At the DFT-HSE06 level, KAl2SnBi3 (space group R3m) shows a theoretical Eg (direct) of 0.16 eV. At the DFT-PBEsol level, Li4RhAu6Ge6 (space group Im-3m) shows a formation energy from the elements of -0.35 eV atom⁻¹. According to DFT-PBEsol, Ba2HfZrO6 (space group Fm-3m) has a D_calc of 7.34 g/cc and a decomposition energy (negative if stable) of 0 meV/atom. At the Boltzmann equation in PET-MAD, on a structure that the potential relaxed and DFT didn't level, La2Se3O9 (space group P-1) (temperature: 300) shows a proportion of lattice thermal conductivity due to interband phonon tunnelling at 300 K (Boltzmann transport, machine-learned interatomic potential) of 26.04 %, a relative contribution of four-phonon processes to the scattering of heat-carrying modes at 300 K, from the Boltzmann transport equation with a machine-learned potential of 7.7 %, a MLIP-BTE mean free path Λ50 at 50% thermal conductivity accumulation at 300 K of 14.8 nm, a κph(300 K) along a from Boltzmann transport with a machine-learned force field of 1.23 W/(m·K), a lattice thermal conductivity along the b axis at 300 K from the Boltzmann transport equation with a machine-learning potential of 1.37 W/(m·K) and a κL along c at 300 K (MLIP-BTE) of 1.35 W/(m·K). At the r2SCAN+DMFT at 600 K level, RuVO4 (space group P21/c) (double counting: following, bands: r2scan, kelvin: 600) (remark: with mostly assumed scattering) shows an electronic thermal conductivity κe in the paramagnetic state at 600 K from DMFT of 3.8 W/(m·K). According to r2SCAN+DMFT at 600 K with a fixed double counting, ScMnCo2Si2 (space group P21/m) (double counting: fixed, bands: r2scan, kelvin: 600) has a sensitivity of the electrical resistivity to a factor-of-ten decrease in the assumed scattering rate of 1 %, a thermoelectric power factor S²σ of the paramagnetic phase at 600 K from DMFT of 1.5 μW/(cm K²) and an electronic thermal conductivity κe in the paramagnetic state at 600 K from DMFT of 6.0 W/(m·K). According to DFT-r2SCAN, Ac2CuSbTe2Se3 (space group Pnma) has a net magnetization of 0.00 μB/atom. At the DFT-HSE06 level, LaHS (space group P-6m2) shows a theoretical Eg (direct) of 3.45 eV.